Fe8Sn (R-3), (22-43) surface; DFT-r2SCAN; work function: 3.8 eV
TaNb₂Te (P4/nmm), (001) face; r2SCAN+rVV10; work function: 3.9 eV
Ti₅N₂ (C2/c), (21-1) face; DFT-r2SCAN; work function: 3.2 eV
Tm₂BiO₂ (I4/mmm), (105) face; DFT-r2SCAN; work function: 3.8 eV
TiMo2 (P-3m1), (01-12) surface; DFT-r2SCAN; work function: 4.0 eV
SrCu₂Ga (R-3m), (10-17) face; DFT-PBEsol; work function: 3.2 eV
Ti5NbTe2 (P-4m2), (112) surface; r2SCAN+rVV10; work function: 3.6 eV
Ni₄GaO₈ (I-4m2), (110) face; DFT-r2SCAN; work function: 5.5 eV
CaCo₂Zn₂ (I4/mmm), (213) face; DFT-r2SCAN; work function: 3.3 eV
Mo3Ir (Pm-3n), (210) surface; DFT-r2SCAN; work function: 4.5 eV
Sc4InGe3O4 (P-4m2), (001) surface; DFT-r2SCAN; work function: 4.2 eV
RhIrO₄ (Cmmm), (130) face; DFT-r2SCAN; work function: 6.0 eV
ReRuOs (P2₁/m), (001) face; DFT-r2SCAN; work function: 4.8 eV
Ti₅SnTe₂ (I4/mcm), (321) face; r2SCAN+rVV10; work function: 4.1 eV
LaY₂C₆ (C2/m), (112) face; DFT-r2SCAN; work function: 2.4 eV
HoPdGa (Pnma), (201) surface; DFT-r2SCAN; work function: 3.6 eV
LaGa₆ (P4/mmm), (201) face; DFT-r2SCAN; work function: 4.1 eV
PdScTe (F-43m), (310) face; DFT-r2SCAN; work function: 3.9 eV
Sc5GaS4 (I4/m), (001) surface; DFT-r2SCAN; work function: 3.2 eV
L10 MnGa (P4/mmm), (201) face; DFT-r2SCAN; work function: 4.3 eV
LaWB₄ (P6/mmm), (0001) face; DFT-r2SCAN; work function: 3.0 eV
YPtSe (P4/nmm), (001) face; r2SCAN+rVV10; work function: 5.5 eV
MnFe₃Ga (P2₁/m), (12-3) face; DFT-r2SCAN; work function: 3.8 eV
Mg₂PtH (I4/mcm), (312) face; DFT-r2SCAN; work function: 3.7 eV